Simulation summary

Calculations on S in Pnnm (+1.5% biaxial strain in the (001) plane) with r2SCAN+D3(BJ) yield an electron effective mass m* of 0.94 m_0.
With HSE06, we obtain for Cs<sub>2</sub>NaLi<sub>2</sub>Br<sub>5</sub> in P1 a computed lowest direct bandgap of 5.436 eV.
Calculations on CrRhNi<sub>2</sub> in F222 (-2.4% biaxial strain in the (001) plane) with r2SCAN yield a lattice parameter a of 4.986 Å, a b of 4.987 Å, a cell parameter along the c axis of 7.494 Å, a density of 9.705 g/cm³, a mean nearest-neighbour distance of 2.493 Å and a minimum first-shell distance around Cr of 2.493 Å.
Calculations on Ir<sub>4</sub>MgZnAl<sub>2</sub> in I4/mmm with PBEsol yield a N(E) within ~0.2 eV of E<sub>F</sub> of 0.310 states/eV per atom.
With MACE-MPA-0 (machine-learned potential), we obtain for MnRh<sub>2</sub>Al<sub>4</sub> in P4/mmm a heat of formation of -0.7 eV atom⁻¹.
With PBEsol, we obtain for KCoO<sub>2</sub> in R-3m (remark: without LO-TO splitting) a highest-frequency Γ mode without LO–TO splitting of 565 1/cm.
Calculations on RuNi<sub>5</sub>Cu<sub>2</sub> in P-6m2 with SOGGA yield a magnetic moment of 0.4 Bohr magnetons per atom.
With HSEsol, we obtain for Re<sub>3</sub>Se<sub>2</sub>Te<sub>4</sub> in P-6m2 a computed E<sub>g</sub> of 0.0 eV.
Calculations on BePb<sub>3</sub>S<sub>4</sub> in I-42m with PBEsol yield a heat of formation of -0.4 eV atom⁻¹.
Calculations on PtCo<sub>5</sub>Al<sub>6</sub> in Cmmm (at 8 GPa) with r2SCAN yield a lattice parameter a of 4.005 Å, a b of 12.02 Å, a cell parameter along the c axis of 5.706 Å, a density of 7.881 g/cm³, a mean nearest-neighbour distance of 2.414 Å and a minimum first-shell distance around Co of 2.396 Å.
With r2SCAN, we obtain for Y<sub>3</sub>Cr<sub>5</sub>O<sub>12</sub> in Ia-3d a lowest ω<sub>opt</sub>(Γ) (< 0 if imaginary) of -420.7 1/cm.
Calculations on MgHf3Pt2 in P4/mmm with r2SCAN yield a density of 14.05 g/cm³, a mean nearest-neighbour distance of 2.877 Å, a lattice parameter a of 3.487 Å, a cell parameter along the c axis of 9.231 Å and a d<sub>avg</sub> (Hf site to first-shell neighbours) of 3.078 Å.